## theta-Al2O3 in C2/m, N on O's site next to a vacancy of O, in the lowest form on its migration path
r2SCAN results
remark: a rival form or path lies close; not checked against measurements
lowest principal value of the elastic dipole (positive if it expands the crystal) (charge -1, Fermi level at the valence band top): -2.0 eV
middle principal value of the elastic dipole (positive if it expands the crystal) (charge -1, Fermi level at the valence band top): 2.1 eV
highest principal value of the elastic dipole (positive if it expands the crystal) (charge -1, Fermi level at the valence band top): 5.2 eV

## wurtzite GaN with Sr on 16.7% of the cation sites and Sn on 16.7% of the cation sites, stress-free, one quasi-random Ga32Sr8Sn8N48 cell
PBEsol results
remark: not checked against measurements
lattice constant a: 3.364 Å
lattice constant c: 5.425 Å

## Si(100)-(2×1), with one Cl on each dimer atom, C atom (in C6H18AlN3; bonded to 3 H and N; C-N 1.49 Å; one of 2 alike) of reacted Al(NMe2)3 (turned into C6H18AlClN3 (with Cl from the slab, on Si)), coverage 0.85 per nm²
PBEsol ΔSCF on r2SCAN+rVV10 geometries results
remark: its lab check passed, but had no case like this; other products may be lower
core-level C 1s binding energy (from the vacuum level of the adsorbate-free surface, calibrated to one measured line): 290.45 eV

## monoclinic hafnium dioxide, interstitial nickel atom, overall spin moment 0 μB when the defect charge is +2, 1 μB when it is +1
r2SCAN results
remark: such values missed their lab check
emission width at 0 K (electron capture at charge +2): 0.59 eV

## a-In–Ga–Zn–O with cation ratio In:Ga:Zn = 4:1:1, O atom (bonded to 2 In, 1 Ga and 1 Zn; 2.48 Å from the defect) at interstitial H (charge -1; as H on metal; nearest metals In at 1.8 Å, Zn at 2.0 Å, In at 2.6 Å, Ga at 3.0 Å and Ga at 3.2 Å)
HSE06 on r2SCAN geometries results
remark: such values missed their lab check; a learned potential made the glass; usually not the lowest form at this charge
quadrupole coupling C_Q of ¹⁷O: -3.23 MHz

## CH$_3$COH adsorbed on the Pt (111) facet
rev-vdW-DF2 results
net Bader charge on the adsorbate: 0.34 e
work function change on adsorption (one adsorbate per 1.29 nm²): -0.64 eV
highest harmonic wavenumber of the adsorbate: 3034 cm-1

## gaseous Rh(C2H5)(hfac)I(CO)2, hfac: hexafluoroacetylacetonate
ωB97X-D3(BJ) results
dipole moment: 4.60 D

## fluorinated (111)-oriented slab of bixbyite Y$_2$O$_3$ with 3.1 × 10¹⁴ fluorine atoms per cm², reaction YI* + F* + SiI4(g) → YI2* + SiFI3(g) at a top Y atom (originally bonded to 3 O and 3 F), periodic surface cell, 1.94 nm² in area
r2SCAN+rVV10 results
remark: not checked against measurements; a state may be metastable
reaction energy of the ligand's uptake: -0.29 eV

## bare RuAl(110), C atom (in CO; bonded to O, and to Ru of the surface; one of 2 alike) of reacted dicobalt hexacarbonyl tert-butylacetylene (split into C10H9Co2O4 (on Al and Ru), 2 × CO (on Ru) and H (on Ru)), coverage 1.00 per nm²
PBEsol ΔSCF on r2SCAN+rVV10 geometries results
remark: not checked against measurements; other products may be lower
core-level C 1s binding-energy shift (relative to C bonded to O and Co in gaseous CCTBA, a mean over 6 such atoms, after adding the adsorbate-free surface's work function): -2.66 eV

## the reaction Rh(Me-amd)(CO)2* → Rh(Me-amd)(CO)* + CO* on Rh(111) precovered with 6.4 CH3 per nm², 1.57 nm² cell, Me-amd: N,N'-dimethylacetamidinate
RPBE//rev-vdW-DF2 results
remark: the saddle has no imaginary mode on a rigid slab
activation barrier from the adsorbed reactant: 0.17 eV
energy of the transition state less that on the clean surface, both relative to the gas: 0.76 eV

## the gas-phase ligand exchange MoO2(acac)2 + SiH2Cl2 → MoO2(acac)Cl + SiH2ClOC(CH3)(CHC(CH3)(O)), acac: acetylacetonate
transition-state theory with Eckart tunneling on PW6B95-D3(BJ)//ωB97X-D3(BJ) results
remark: not checked against measurements; part of the path wasn't followed, so the barrier may be higher
log10 of the rate constant in cm³ molecule⁻¹ s⁻¹ (100 °C, high-pressure limit): -27.2
log10 of the rate constant in cm³ molecule⁻¹ s⁻¹ (200 °C, high-pressure limit): -24.8
log10 of the rate constant in cm³ molecule⁻¹ s⁻¹ (300 °C, high-pressure limit): -23.2
log10 of the rate constant in cm³ molecule⁻¹ s⁻¹ (400 °C, high-pressure limit): -22.1

## iron in No. 229, decohesion at a (110) layer of interstitial hydrogen atoms, Γ_H = 4.55 nm⁻² (1 per 4 primitive 2D cells), cell charge q = 0, cleaved between atomic planes spaced by 1.97 Å
r2SCAN on rescaled PBEsol geometries results
change in the relaxed work of separation per H atom (its segregation energy from the crystal to the new surface, negative if it embrittles): -0.90 eV
relative change in the relaxed work of separation (from the pure crystal's): -12.2 %

## 4H-silicon carbide, magnesium-for-silicon substitution next to a boron-for-silicon substitution, 4H polytype, charge +1, spin 1, on the quasi-cubic site of Si and the quasi-cubic site of Si, about C1 symmetry, nucleus: C with 4 Si at 1.88 to 1.90 Å, 2.93 Å from the atom with the most spin
DD-PBE0 on HSE06 geometries results
isotropic ¹³C hyperfine coupling a: 5.76 MHz
axial ¹³C hyperfine coupling b (A∥ = a + 2b): 3.16 MHz
net spin on the atom (in its Voronoi cell): 0.057 electrons

## clean C54 TiSi$_2$(001) surface, N atom (bonded to C and Ta) of intact adsorbed Ta(NtBu)(NEt2)3, surface coverage 0.64 nm⁻²
RPBE ΔSCF on r2SCAN+rVV10 geometries results
remark: not checked against measurements; the thin slab distorts; the surface is metastable, as it has a lower form; partly dissociated, with a bond stretched by over 18%; at best metastable, as a reacted form is lower; a bond of the surface opens
core-level N 1s binding-energy shift (relative to N bonded to C and Ta in gaseous Ta(NtBu)(NEt2)3, after adding the adsorbate-free surface's work function): -0.93 eV

## gaseous InEtCl, name: chloro(ethyl)indium
binary-encounter-Bethe (BEB) theory on G0W0 levels//ωB97X-D3(BJ) results
remark: not checked against measurements
total electron-impact ionization cross section at 8 eV: 0.0136 Å²
total electron-impact ionization cross section at 10 eV: 0.299 Å²
total electron-impact ionization cross section at 12 eV: 1.09 Å²
total electron-impact ionization cross section at 15 eV: 2.96 Å²
total electron-impact ionization cross section at 20 eV: 6.23 Å²
total electron-impact ionization cross section at 30 eV: 10.5 Å²

## α-cristobalite SiO$_2$(101) surface with 4.9 single silanol groups/nm², reaction Si-O-H* + Zr(NMe2)4 → Si-O-Zr(NMe2)3* + HNMe2 (next cycle's ligand exchange; following O-H* + SiCl4 → O-SiCl3* + HCl and then O-SiCl3* + H2O → O-SiCl2(OH)* + HCl and then O-SiCl2(OH)* + H2O → O-SiCl(OH)2* + HCl and then O-SiCl(OH)2* + H2O → O-Si(OH)3* + HCl; the grafted Si is bonded to one O of the surface), simulation box cross-sectional area: 1.63 nm2
HSE06-D3(BJ)//r2SCAN+rVV10 with a ωB97M-V cluster correction results
remark: r2SCAN+rVV10 missed its lab check on barriers; no saddle was found; the barrier from the intact adsorbed state is unknown
overall barrier (largest rise from any state to a later one, desorption included): 0.73 eV

## iridium in No. 225, cleavage along a (111) plane doped with Ru at Ir sites, Γ_Ru = 3.91 nm⁻² (1 per 4 primitive 2D cells), cell charge q = 0, cleaved between atomic planes spaced by 2.22 Å
PBEsol on rescaled r2SCAN geometries results
remark: the same calculation in r2SCAN missed its lab check; may be of another magnetic state
change in the relaxed work of separation per Ru atom (its segregation energy from the crystal to the new surface, negative if it embrittles): 0.27 eV
relative change in the relaxed work of separation (from the pure crystal's): 3.1 %

## otherwise clean Ge(001)-2×1, reaction SH* → S* + H* (decomposition of an adsorbed fragment; the group's H moves to a surface Ge atom that is two bonds from its site, and its S atom bonds to a surface Ge atom that is bonded to its site) at the two atoms of one dimer (Ge-SH and Ge-H), 2.56 nm² cell
RPBE//r2SCAN+rVV10 results
remark: not checked against measurements
reaction energy: 0.18 eV

## monoclinic zirconium oxide in No. 14, silver-for-zirconium substitution, charge +2, spin 1/2, about C1 symmetry, nucleus: Zr with 7 O at 2.03 to 2.28 Å, 2.17 Å from the atom with the most spin
DD-PBE0 on HSE06 geometries results
remark: a lower, rearranged state exists; the isotropic part is numerically unsure by about 3 MHz; the isotropic part lacks core polarization
isotropic ⁹¹Zr hyperfine coupling a: 11.1 MHz

## CoSi2 in Fm-3m, interstitial F, under 1 bar of F2, if no compound forms
r2SCAN+rVV10 on rescaled r2SCAN geometries results
remark: not checked against measurements; beyond the dilute limit, so only a formal value
log10 of the solubility in F atoms per host atom (100 °C): 7.5
log10 of the solubility in F atoms per host atom (400 °C): 2.9
log10 of the solubility in F atoms per host atom (800 °C): 0.8

## wurtzite GaN in P63mc, Fe on Ga's site next to interstitial H, net spin 5 μB at charge +1 and 4 μB at charge 0, in a metastable form at charge +1
HSE06 results
remark: such energies were too low in their lab check
vertical emission energy if radiative (electron capture at charge +1): 0.88 eV
vertical photoionization energy (electron release from charge 0): 2.81 eV
vertical emission energy if radiative (hole capture at charge 0): 0.40 eV
vertical photoionization energy (hole release from charge +1): 2.34 eV

## anatase TiO$_2$(001) fluorinated with 4.7 terminal F nm⁻², plus 6.2 HF nm⁻² adsorbed, periodic surface cell, 1.28 nm² in area
r2SCAN+rVV10 results
remark: a rebuilt layer, which a real surface needn't reach
shift of the vacuum level from the unmodified surface (against the potential deep in the slab): -0.45 eV

## rhodium silicide in No. 62, vacancy-mediated migration of scandium, Rh-substitutional, in a pair with V_Rh, axes chosen so that c > a > b
r2SCAN results
Bader charge of Sc (at the transition state): 1.54 e
magnetic moment of Sc (at the transition state): 0 μB
relaxation volume (at the transition state): 7.6 Å³
shortest Sc-Si distance (at the transition state): 2.58 Å
shortest Sc-Rh distance (at the transition state): 2.75 Å

## Si vacancy near the interface of a SiO$_2$ layer on 4H-SiC(11-20), 0.7 Å into 4H-SiC from interface 1, site bonded to 3 C + 1 O
HSE06 results
remark: one site in one model; this method missed its lab check
isotropic C-13 hyperfine coupling of the atom with the most spin (charge state -3): 100.6 MHz

## HfZrO4 in Pc, F on O's site next to Sr on Hf's site, polar orthorhombic phase, Hf and Zr in alternate (001) planes, charge 0, spin 1/2, on the O site with 2 Hf and 1 Zr at a mean 2.11 Å, about C1 symmetry, nucleus: F with 1 Zr at 2.15 Å, 1 Hf at 2.17 Å, 1 Sr at 2.25 Å and 1 O at 2.35 Å, part of the defect, 5.23 Å from the atom with the most spin
DD-PBE0 on HSE06 geometries results
remark: this charge is never the stable one; the defect's images may have set the spin's place
isotropic ¹⁹F hyperfine coupling a: -0.28 MHz
axial ¹⁹F hyperfine coupling b (A∥ = a + 2b): 2.24 MHz
net spin on the atom (in its Voronoi cell): 0.001 electrons

## dicopper oxide in No. 224, interstitial potassium (K$_\text{i}$) diffusion, path: the lowest for long-range travel, charge +1
PBEsol results
remark: a rival form or path lies close; not checked against measurements
lowest principal value of the saddle's elastic dipole less the ground state's orientation average (positive if it expands the crystal): -12.7 eV
middle principal value of the saddle's elastic dipole less the ground state's orientation average (positive if it expands the crystal): -12.2 eV
highest principal value of the saddle's elastic dipole less the ground state's orientation average (positive if it expands the crystal): -4.3 eV

## (CH3)2NNH2* on tmm-precovered Ru(0001) (2.9 tmm/nm²), 1.02 nm² cell, tmm: trimethylenemethane
r2SCAN+rVV10//rev-vdW-DF2 results
remark: the same calculation in rev-vdW-DF2 missed its lab check on clean surfaces
adsorption energy (negative if bound): -0.87 eV
change in adsorption energy from the clean surface (positive if weaker): 1.19 eV

## a-In–Ga–Zn–O with cation ratio In:Ga:Zn = 3:2:1, In atom (bonded to 4 O and 1 H; to 5 O without the defect; 1.87 Å from the defect) at interstitial H (charge -1; as H on metal; nearest metals In at 1.8 Å, In at 1.9 Å, In at 2.7 Å, In at 3.0 Å and Zn at 3.2 Å)
r2SCAN results
remark: not checked against measurements; a learned potential made the glass; usually not the lowest form at this charge; without the cell's charged background, about 0.2 eV higher per unit of positive charge; with the core hole its sign may differ
initial-state In 1s binding-energy shift (relative to its element's mean in the defect-free film): 0.28 eV
initial-state In 1s binding-energy shift (relative to the same atom without the defect): 0.45 eV

## vapor-phase ligand metathesis of TaH$_2$I$_3$ with SiH$_4$ giving TaH$_3$I$_2$ and SiH$_3$I
ωB97M-V//ωB97X-D3(BJ) results
remark: not checked against measurements
reaction enthalpy at 298 K: 68.2 kJ/mol
Gibbs energy of reaction at 100 °C and 1 bar: 54.2 kJ/mol
Gibbs energy of reaction at 200 °C and 1 bar: 49.7 kJ/mol
Gibbs energy of reaction at 300 °C and 1 bar: 45.1 kJ/mol
Gibbs energy of reaction at 400 °C and 1 bar: 40.4 kJ/mol

## OH-terminated amorphous InGaZnO$_4$ (6.9 OH nm⁻²), gain peak (mostly the O-H stretch of OH bonded to two Ga) in the infrared difference spectrum (after less before, reacting groups only, field normal to the surface, 20 cm-1 line width) of the step O-GaMe2* + H2O → O-GaMe(OH)* + CH4 (earlier: GaMe3 binds at O-H and loses Me as CH4), computational cell 1.2 nm² in area
r2SCAN+rVV10 results
remark: not checked against measurements; one small patch, and a learned potential made the glass; the product may have lower forms
infrared intensity gained (per cell, as that of one line of the same height): 6.9 km/mol

## a-In-Ga-O (cation ratio In:Ga = 1:5), O atom (bonded to 1 In and 2 Ga; 2.88 Å from the defect) at an O vacancy (charge 0; the missing O was bonded to 1 In and 2 Ga; nearest metals Ga at 1.4 Å, In at 1.7 Å, Ga at 2.6 Å, Ga at 3.5 Å and Ga at 3.5 Å)
LAK on r2SCAN geometries results
remark: such values missed their lab check; a learned potential made the glass; includes a lasting rearrangement of the glass
quadrupole coupling C_Q of ¹⁷O: 4.82 MHz

## 2H-MoSe2 (P63/mmc) with Mn on 4.17% of the Mo sites (6.7×10²⁰ cm⁻³), bulk layered crystal, periodic array of neutral dopants, at the undoped r2SCAN+rVV10 lattice, site symmetry mm2, no spin-orbit coupling
r2SCAN on r2SCAN+rVV10 geometries results
remark: not checked against measurements; another form is close in energy, and other methods may prefer it; the valence band edge is ill-defined
computed mean energy of the second-lowest majority-spin impurity band in the gap (above the valence band edge): 0.77 eV
computed bottom of the second-lowest majority-spin impurity band in the gap (above the valence band edge): 0.50 eV
computed top of the second-lowest majority-spin impurity band in the gap (above the valence band edge): 1.06 eV
filling of the second-lowest majority-spin impurity band in the gap: 0.0 %
share on Mn of the second-lowest majority-spin impurity band in the gap: 26 %
share on Mn's neighbors of the second-lowest majority-spin impurity band in the gap: 26 %